Simulation summary

compound; space group; system; theory; remark; result
GeAsSe; Pnna; Sb on Se's site; r2SCAN+rVV10 with HSE06 band edges; -; "unpaired electrons (charge +1) 0.00; unpaired electrons (charge 0) 1; unpaired electrons (charge -1) 0.00"
wurtzite zinc(II) oxide; P6₃mc, no. 186; C-on-O substitution (C_O); r2SCAN with HSE06 band edges; -; "unpaired electrons (charge +4) 0.00; unpaired electrons (charge +3) 1; unpaired electrons (charge +2) 0.00; unpaired electrons (charge +1) 3; unpaired electrons (charge 0) 2; unpaired electrons (charge -1) 1"
hexagonal delafossite copper scandium oxide; -; Sc vacancy defect (Vac_Sc); r2SCAN with HSE06 band edges; further charges may be stable; "unpaired electrons (charge -2) 1; unpaired electrons (charge -3) 0.00"
orthorhombic MgSe₂Zn; Pna2₁, no. 33; native Mg interstitial (Mgᵢ); r2SCAN+rVV10 with HSE06 band edges; further charges may be stable; "unpaired electrons (charge +2) 0.00; unpaired electrons (charge +1) 1"